DFT results

Compound; Functional; Interlayer distance at the interface [Å]
Hf(0001) on LiYF4(101) (scheelite structure); r2SCAN+rVV10; 1.66
Mo(110) on a TiO₂(110) (rutile type) substrate; r2SCAN+rVV10; 1.37